* K4MnPtF12 (R-3m): HSE net moment 0.17 μB per atom
* FeNi (No. 187), [1-100], [0001] shear strain component = +3%: optB88-vdW net moment 1.55 μB per atom [measured: unstrained Fe0.5Ni0.5 (alloy, Fm-3m): saturation moment per atom 1.56 μB (single crystal, 300 K, disordered, volume magnetization)]
* TiLaO₂Te (No. 123): WC (remark: doubtful) net moment 0.00 μB per atom
* Fe6PtNi (P4/mmm), +1% biaxial strain in the (001) plane: GGA-PBEsol net moment 2.12 μB per atom
* CuMn2InTe4 (I-42m): GGA-PBE net moment 0.00 μB per atom
* Ti₂NiFeO₆ (No. 146): HSE net moment 0.60 μB per atom
* SbVSe2Te2 (P2/m), +2% biaxial strain in the (100) plane, other dimensions held: GGA-PBEsol net moment 0.00 μB per atom
* EuScNi4B4 (P4mm): PBE+U net moment 0.70 μB per atom
* AlZnMn₂ (No. 123), uniaxially strained by +0.8% along [001]: GGA-PBEsol net moment 1.26 μB per atom
* NiRb₂C₂O₆ (No. 43): r²SCAN net moment 0.00 μB per atom
* CuCo₂ (No. 164), biaxially strained by +1.5% in the (0001) plane: GGA-PBEsol net moment 1.07 μB per atom
* Fe2CoNi (P4/mmm): LAK net moment 2.12 μB per atom
* AgCoW₄ (No. 166): GGA-PBEsol net moment 0.06 μB per atom
* V₂InAgO₆ (No. 123), P = 4 GPa: GGA-PBEsol (remark: doubtful) net moment 0.06 μB per atom
* Co₂Fe₂N (No. 123): optB88-vdW net moment 1.52 μB per atom
* Al₂Fe₂MnO₇ (No. 9): PBE+U net moment 0.00 μB per atom